Calculated properties

- CuMg2 [Fddd], (010) slab, film thickness 8.9 Å: EAM (force field) surface energy 0.7 J/m^2
- NbNi3 [P63/mmc], (0001) surface, 6.4 Å film: PET-OMat-S (machine-learned potential) surface energy 2.0 J/m^2
- NaAgC2 [P4/mmm], (110) surface, 13.1 Å film: PBEsol+D3 (remark: doubtful: it includes the strain energy of another functional's geometry) surface energy 0.4 J/m^2
- F3Li2Rb [Immm], (100) slab, film thickness 5.8 Å: GGA-PBEsol surface energy 0.4 J/m^2
- BaCo2Ga5 [Immm], (100) surface, 10.1 Å film: GGA-PBEsol surface energy 1.2 J/m^2
- FeMnTi2 [Fm-3m], (110) slab, film thickness 6.2 Å: r2SCAN meta-GGA (remark: doubtful) surface energy 2.1 J/m^2
- Ba3O [Cmme], (110) slab, film thickness 9.0 Å: GGA-PBEsol surface energy 0.4 J/m^2
- Fe3Si [P63/mmc], (0001) slab, film thickness 6.1 Å: r2SCAN meta-GGA (remark: doubtful) surface energy 1.9 J/m^2
- CdCu2In2Se5 [Cm], (010) slab, film thickness 8.3 Å: WC (remark: doubtful: it includes the strain energy of another functional's geometry) surface energy 0.5 J/m^2
- NbNi2Pt6 [C2/m], (001) slab, film thickness 11.5 Å: r2SCAN+rVV10 surface energy 2.5 J/m^2
- Ga2LaSi2 [P-3m1], (10-11) slab, film thickness 13.0 Å: DFT-LDA (remark: doubtful: it includes the strain energy of another functional's geometry) surface energy 1.0 J/m^2
- Cu6FePd5 [Immm], (001) slab, film thickness 11.5 Å: r2SCAN meta-GGA (remark: doubtful: it includes the strain energy of another functional's geometry) surface energy 1.6 J/m^2